Calculated properties

According to DFT (PBEsol), Bi2Te2Se (P21/m) has a formation energy per atom of -0.20 eV/atom. Experimentally, Bi2Te2Se (R-3m) has a formation enthalpy of -112 kJ/mol.
According to DFT (r2SCAN), KGeAs (P6_3mc) has a formation energy per atom of -0.40 eV/atom.